Simulation summary

Crystal, System, Functional, ¹⁴N isotropic hyperfine coupling constant [MHz], Axial part b of the ¹⁴N hyperfine interaction (A∥ = a_iso + 2b) [MHz], ¹⁴N quadrupole coupling constant e²qQ/h [MHz], Spin-up minus spin-down electron count in the atom's Voronoi cell [electrons]
2H-AlN, "complex formed by a vacancy on the N sublattice and Ga on the Al site (V_N–Ga_Al), charge 0, spin 1/2, about C1 symmetry, nucleus: N with 4 Al at 1.87 to 1.89 Å, 4.44 Å from the atom with the most spin", PBEsol on HSE06 geometries, 16.4, 1.73, 0.18, 0.040